Formula & Symmetry & System & Functional & Remark & Surface energy [J/m²] \\
\hline
Ti$_4$C$_2$SSe(11$\bar{2}$0) & P$\bar{6}$m2 & 4.8 Å film & GGA-PBEsol & - & 2.34 \\
LaPd2Sb2 & P4/nmm & (100) surface, 9.3 Å film & r²SCAN & - & 0.79 \\
Hf$_2$NiAsP(10$\bar{1}$0) & P6$_3$/mmc & 9.8 Å film & r²SCAN+rVV10 & doubtful: it includes the strain energy of another functional's geometry & 2.17 \\
UPb$_2$TeO$_8$(0 0 1) & P2$_1$/c & 4.0 Å film & r²SCAN+rVV10 & - & 0.84 \\